According to PBEsol, the (11-20) hexagonal Ti4GaSn surface (#187) (4.6 Å film) has a surface energy per unit area of 1.7 J/m^2.

According to PBEsol, Hf2CuGa (Fm-3m) has an electronic density of states near the Fermi level (within about 0.4 eV) of 0.510 states/eV per atom.

According to HSE06, the (010) surface of In2Al2AsSb3 (P1) (6.6 Å film) has a calculated energy band gap of 0.7 eV.

At the r2SCAN level, monoclinic LuBiO4 (#13) shows a shortest interatomic distance of 2.036 Å.

According to MACE-MPA-0 (machine-learned potential), a neutral vacant Ge site (VGe) in monoclinic La2RhAl4Ge2 (#12) (36-atom cell, from the pure elements) has a defect formation enthalpy ΔHf of 2.3 eV.

According to HSE06+D3(BJ), a nanosheet of orthorhombic tantalum diselenide (#64) (3 layers) has an electronic density of states near the Fermi level (within about 0.2 eV) of 0.679 states/eV per atom.

According to HISS, the (110) orthorhombic LaNiAu2 surface (#63) (11.5 Å film) has a workfunction of 4.3 eV.

At the HSE06 level, RbCrI3 (P-1) (remark: doubtful) shows a calculated electronic gap between occupied and empty levels of 1.089 eV.